Computed values

ZrTi$_{3}$Pd$_{4}$In$_{2}$Sb$_{2}$ [C2] by PET-OMat-S (machine-learned potential) => formation energy -0.56 eV per atom
rocksalt hafnium carbide [Fm$\bar{3}$m] by PBEsol (remark: without LO-TO splitting) => highest zone-center phonon frequency 451 cm⁻¹
Sc4Te3Se [Cmmm], +2.4% uniaxial strain along [100], other dimensions held by r2SCAN => density of states within about 0.2 eV of the Fermi level 0.647 states/eV per atom, energy relative to the unstrained cell 4.642 meV/atom, uniaxial stress, positive in tension 2.554 GPa
Bi$_{2}$Sb$_{2}$Te$_{3}$ [R$\bar{3}$m] by mBEEF => calculated band gap 0.00 eV
URhSi5 [P4/mmm] by HSE06 => density of states within about 0.2 eV of the Fermi level 0.409 states/eV per atom
Nb$_{3}$NiO$_{8}$ [Cm] by r2SCAN => density of states within about 0.4 eV of the Fermi level 0.206 states/eV per atom, spin polarisation near the Fermi level -6.72 %, largest spin moment on one atom 1.667 μB
Al$_{4}$N$_{2}$PAs [Pmm2] by r2SCAN+D3(BJ) => density 2.513 g/cm³, mean distance to the nearest neighbour 1.920 Å, lattice constant a 3.433 Å, lattice constant b 7.452 Å, lattice constant c 6.247 Å, mean distance from the Al site to its first shell of neighbours 1.847 Å
AgC$_{4}$P$_{3}$ [Ima2] by r2SCAN+D3(BJ) => formation energy 0.90 eV per atom
LiO2Br [P42/ncm], -1.2% biaxial strain in the (001) plane by rev-vdW-DF2 => energy relative to the unstrained cell 0.660 meV/atom, mean in-plane stress, positive in tension -0.551 GPa
Cs$_{2}$CaSnO$_{4}$ [P2/m] by SevenNet-l3i5 (machine-learned potential) => shear modulus (Hill average) 36.71 GPa, Young's modulus (Hill average) 93.95 GPa, Poisson's ratio (Hill average) 0.280, longitudinal speed of sound in a polycrystal 4.624 km/s, transverse speed of sound in a polycrystal 2.557 km/s, elastic Debye temperature 323.3 K
Ni$_{2}$In$_{3}$ [P$\bar{3}$m1] by r2SCAN => lattice constant a 4.378 Å, lattice constant c 5.316 Å, density 8.692 g/cm³, mean distance to the nearest neighbour 2.632 Å, shortest distance from In to its first shell of neighbours 2.631 Å, longest distance from In to its first shell of neighbours 3.149 Å [measured: a = 4.387, c = 5.295 Å (δ', D5_13)]
C$_{8}$H$_{2}$Cl$_{4}$O$_{4}$ [C2/m], at 4.5 gigapascals by evGW0@r2SCAN => calculated smallest direct gap 5.595 eV
W5Ta4Co [P4/mmm] by PBEsol+DMFT => largest lasting moment of a d shell in the paramagnet 0.862 μB, largest instantaneous moment of a d shell 1.626 μB, mass enhancement of the quasiparticles 1.683
TaV$_{5}$C$_{4}$ [P4/m] by r2SCAN => volume 9.8 Å³ per atom
CsTlRuF$_{6}$ [F$\bar{4}$3m] by PBEsol => formation energy -2.07 eV per atom
MgZnLa$_{2}$In$_{2}$ [Immm] by r2SCAN => density of states within about 0.2 eV of the Fermi level 0.868 states/eV per atom, shear modulus (Hill average) 27.76 GPa, Young's modulus (Hill average) 69.79 GPa, Poisson's ratio (Hill average) 0.257, longitudinal speed of sound in a polycrystal 3.769 km/s, transverse speed of sound in a polycrystal 2.156 km/s